Simulation summary

According to DFT-r2SCAN, substitutional calcium on the yttrium site (next to 1 Ni and 6 Pt) in monoclinic NiPt2Y3 in P21/m (1 in 12) has a substitutional energy of 0.8 eV.

At the PET-OMat-S (machine-learned potential) level, substitutional zinc on the silver site (site 3 of 3) in tetragonal CuAg3 in P4/nmm (1 in 24) shows a substitutional energy of -0.3 eV.

According to r2SCAN+rVV10, B substituting for C (site 3 of 5) in Nb2Si3C5 in P3m1 (1 in 20) has a substitutional energy of 1.0 eV.

According to DFT-r2SCAN, Se substituting for N in ZnGaNO in Pca21 (1 in 8) (remark: doubtful) has a substitutional energy of 2.2 eV.

At the DFT-r2SCAN level, substitutional magnesium on the zinc site in tetragonal Zn2RuSc2 in I4/mmm (1 in 10) shows a substitutional energy of 0.3 eV.

According to SevenNet-l3i5 (machine-learned potential), Ta substituting for Mg in MgCu2O3 in Pmmn (1 in 8) has a substitutional energy of -1.5 eV.

At the MACE-MPA-0 (machine-learned potential) level, Ga substituting for W in WAs2 in C2/m (1 in 12) shows a substitutional energy of 1.3 eV.

According to DFT-r2SCAN, S substituting for O in RaBiO2I in C2/c (1 in 12) has a substitutional energy of 2.5 eV.

According to DFT-HSE06, substitutional gallium on the indium site (site 2 of 4) in rhombohedral In4HgP4S in R3m (1 in 16) has a substitutional energy of -0.2 eV.

According to MACE-MPA-0 (machine-learned potential), substitutional copper on the palladium site (site 2 of 2) in tetragonal Au12Pd3V in P4/mmm (1 in 6) has a substitutional energy of 0.3 eV.

According to DFT-PBEsol, substitutional antimony on the titanium site in n = 2 Ruddlesden–Popper Ti2Sr3O7 (1 in 8) has a substitutional energy of 6.3 eV.

At the DFT-r2SCAN level, substitutional niobium on the silver site in chalcopyrite AGS (1 in 8) (remark: doubtful) shows a substitutional energy of 2.1 eV.

At the DFT-HSE06 level, substitutional indium on the aluminum site in tetragonal AlTlAg2S4 in I-4 (1 in 4) (remark: doubtful: it includes the strain energy of another functional's geometry) shows a substitutional energy of 1.4 eV.

According to DFT-r2SCAN, Ge substituting for Al (next to 8 Al and 4 Mo) in TaTiMo2Al12 in Fmmm (1 in 24) has a substitutional energy of 1.3 eV.

At the MACE-MPA-0 (machine-learned potential) level, substitutional sodium on the calcium site in orthorhombic Sn2CaSrO6 in Pmn21 (1 in 4) shows a substitutional energy of 3.9 eV.

At the r2SCAN+D3(BJ) level, Sb substituting for Se in trigonal Se in P3121 (1 in 27) (remark: doubtful) shows a substitutional energy of 0.2 eV.

According to DFT-r2SCAN, Mo substituting for Ru in RuAl2 in Fddd (1 in 8) has a substitutional energy of 2.5 eV.

According to r2SCAN+D3(BJ)-ATM, substitutional arsenic on the carbon site (site 1 of 4) in orthorhombic SnSi5C4Ge2 in Pmm2 (1 in 16) (remark: doubtful: it includes the strain energy of another functional's geometry) has a substitutional energy of 0.7 eV.

At the DFT-r2SCAN level, substitutional bromine on the selenium site (next to 1 Mg, 3 Pb and 2 Sn) in triclinic SnPb2MgSe4 in P-1 (1 in 16) shows a substitutional energy of 0.4 eV.

At the PET-MAD-S 1.6+D3(BJ) (machine-learned potential) level, substitutional lead on the gallium site (site 2 of 5) in monoclinic ordered GaAs0.8Sb0.2 in Cm (1 in 15) shows a substitutional energy of 1.6 eV.

According to r2SCAN+D3(BJ), substitutional arsenic on the antimony site (3-fold site) in orthorhombic antimony(III) sulfide (1 in 16) has a substitutional energy of 0.5 eV.

At the r2SCAN+SOC level, substitutional arsenic on the phosphorus site in rhombohedral La8P3NS3 in R-3m (1 in 6) (remark: doubtful: it includes the strain energy of another functional's geometry) shows a substitutional energy of 0.1 eV.

At the vdW-DF2 level, substitutional hydrogen on the oxygen site (5-fold site) in hexagonal barium monoaluminate in P6322 (1 in 24) (remark: doubtful: it includes the strain energy of another functional's geometry) shows a substitutional energy of 6.8 eV.

At the DFT-HSE06 level, substitutional zinc on the palladium site (site 2 of 2) in D022 Pd3Nb in I4/mmm (1 in 27) shows a substitutional energy of 0.5 eV.